* clean Ir(111) surface, Cl atom (bonded to Al) of intact adsorbed AlMeCl2, areal coverage of 0.98 per square nanometer: r2SCAN ΔSCF on r2SCAN+rVV10 geometries (remark: not checked against measurements) core-level Cl 2p3/2 binding-energy shift (relative to Cl bonded to Al in gaseous AlMeCl2, after adding the adsorbate-free surface's work function) -2.06 eV, initial-state part of the Cl 2p3/2 shift (relative to Cl bonded to Al in gaseous AlMeCl2, after adding the adsorbate-free surface's work function) -0.08 eV, final-state (screening) part of the Cl 2p3/2 shift (relative to Cl bonded to Al in gaseous AlMeCl2, after adding the adsorbate-free surface's work function) -1.98 eV
* amorphous Si3N4 with areal densities of 4.3 × 10¹⁴ NH2/cm² and 4.3 × 10¹⁴ NH/cm², Cl atom (bonded to Si; accepting an H bond from N; one of 2 alike) of intact adsorbed SiCl4, areal coverage of 0.86 per square nanometer: r2SCAN ΔSCF on r2SCAN+rVV10 geometries (remark: not checked against measurements; one small patch, and a learned potential made the glass; the surface is metastable, as it has a lower form; a bond of the surface opens) core-level Cl 2p3/2 binding-energy shift (relative to Cl bonded to Si in gaseous SiCl4) -3.42 eV, initial-state part of the Cl 2p3/2 shift (relative to Cl bonded to Si in gaseous SiCl4) -2.19 eV, final-state (screening) part of the Cl 2p3/2 shift (relative to Cl bonded to Si in gaseous SiCl4) -1.23 eV
* O-precovered Ru(0001) (0.25 ML, hcp sites, 2×2), Cl atom (in Cl2Si; bonded to Si) of reacted SiCl4 (split into Cl2Si (on O and Ru) and 2 × Cl (on Ru)), areal coverage of 0.99 per square nanometer: RPBE ΔSCF on r2SCAN+rVV10 geometries (remark: not checked against measurements; other products may be lower) core-level Cl 2p3/2 binding-energy shift (relative to Cl bonded to Si in gaseous SiCl4, after adding the adsorbate-free surface's work function) -2.62 eV
* amorphous Al2O3 with a surface OH density of 7.2 nm⁻², Cl atom (in C3H7Cl2Si; bonded to Si; one of 2 alike) of reacted Si(nPr)Cl3 (split into C3H7Cl2Si (on O) and Cl (with no bond to the surface)), areal coverage of 0.90 per square nanometer: PBEsol ΔSCF on r2SCAN+rVV10 geometries (remark: not checked against measurements; one small patch, and a learned potential made the glass; the surface is metastable, as it has a lower form; other products may be lower) core-level Cl 2p3/2 binding-energy shift (relative to Cl bonded to Si in gaseous Si(nPr)Cl3) -0.93 eV
* Si(100)-(2×1) with one NH2 and one H coadsorbed on each dimer in a non-alternating arrangement along the row, Cl atom (bonded to Si of the surface; accepting an H bond from N) of reacted SiH2Cl2 (split into ClH4NSi (with NH2 from the slab, with no bond to the surface) and Cl (on Si)), areal coverage of 0.85 per square nanometer: HSE06 ΔSCF on r2SCAN+rVV10 geometries (remark: not checked against measurements; other products may be lower) core-level Cl 2p3/2 binding-energy shift (relative to Cl bonded to Si in gaseous SiH2Cl2) -3.02 eV
* bare Mo(110), Cl atom (in Cl3Ti; bonded to Ti, and to 2 Mo of the surface; Cl-Ti 2.48 Å, Cl-surface Mo 2.61 Å) of the adsorbed product of the step TiCl4 → TiCl3* + Cl*, coverage 0.89 per nm²: r2SCAN ΔSCF on r2SCAN+rVV10 geometries (remark: not checked against measurements; the product may have lower forms) core-level Cl 2p3/2 binding-energy shift (relative to Cl bonded to Ti in gaseous TiCl4, after adding the adsorbate-free surface's work function) -1.74 eV, initial-state part of the Cl 2p3/2 shift (relative to Cl bonded to Ti in gaseous TiCl4, after adding the adsorbate-free surface's work function) 0.87 eV, final-state (screening) part of the Cl 2p3/2 shift (relative to Cl bonded to Ti in gaseous TiCl4, after adding the adsorbate-free surface's work function) -2.61 eV
* NiSi(010) (clean surface, Pnma indexing, b = shortest axis), Cl atom (bonded to B, and to Ni of the surface) of intact adsorbed BCl3, areal coverage of 0.89 per square nanometer: PBEsol ΔSCF on r2SCAN+rVV10 geometries (remark: not checked against measurements; the thin slab distorts; the surface is metastable, as it has a lower form; at best metastable, as a reacted form is lower) core-level Cl 2p3/2 binding-energy shift (relative to Cl bonded to B in gaseous BCl3, after adding the adsorbate-free surface's work function) -2.85 eV
* bare RuAl (110) substrate, Cl atom (bonded to Al and 2 Ru of the surface) of reacted SiH2Cl2 (split into ClSi (on Ru), 2 × H (on Ru) and Cl (on Al and Ru)), areal coverage of 1.00 per square nanometer: PBEsol ΔSCF on r2SCAN+rVV10 geometries (remark: not checked against measurements; other products may be lower) core-level Cl 2p3/2 binding-energy shift (relative to Cl bonded to Si in gaseous SiH2Cl2, after adding the adsorbate-free surface's work function) -2.69 eV